Computed values

Task: estimate the r2SCAN+rVV10 result for a surface Ni atom (bonded to 4 Si, and to Cl of the adsorbate; 0.1 Å above the adsorbate-free surface's top heavy atom; one of 2 alike) beside intact adsorbed PCl3 on pristine (010) facet of Pnma NiSi (smallest lattice constant b) (at a coverage of 0.89/nm²) (remark: the thin slab distorts; the surface is metastable, as it has a lower form; at best metastable, as a reacted form is lower).
Answer: min. Ni-Si bond distance 2.23 Å, distance from Ni to its farthest bonded Si neighbor 2.37 Å and bond length between surface Ni and adsorbate Cl 2.27 Å